Formula & Space group & Case & Method & Remark & Result \\
\hline
NiPV & P-62m & substitutional O impurity at the P site (3-fold site), site fraction 1/9 & LDA & doubtful: it includes the strain energy of another functional's geometry & energy of substitution 1.3 eV \\
PoHgSe2 & C2/m & sheet, 1 layer & r2SCAN+D3(BJ) & - & energy of cleavage 0.5 J/m^2 \\
ScPd2In2 & P-3m1 & (0001) surface, 16.4 Å film & PBEsol+DMFT & - & largest lasting magnetic moment of any d shell in the paramagnetic regime 0.012 μB; largest instantaneous d-shell magnetic moment 0.723 μB; m*/m_band 1.003 \\
HfS8V2Zr & C2/m & - & rVV10 & - & atomic volume 20 A^3/atom \\
BeCdTe3Zn & P3m1 & - & PET-MAD-S 1.6 (machine-learned potential) & - & lowest q = 0 optical phonon frequency ν_opt (minus sign if imaginary) 34.26 cm-1 \\
FeK2O6Ti & P4mm & neutral Fe vacancy defect, supercell size: 40 atoms, reference: pure elements & PBEsol & doubtful & ΔEf 4.4 eV \\
Pt7Rh4Ru & P-3m1 & - & r2SCAN & - & formation energy 0.0 eV per atom \\
MgO6WZn2 & R3 & neutral Mg vacancy defect, supercell size: 40 atoms, reference: pure elements & r2SCAN & doubtful: it includes the strain energy of another functional's geometry & ΔEf 9.0 eV \\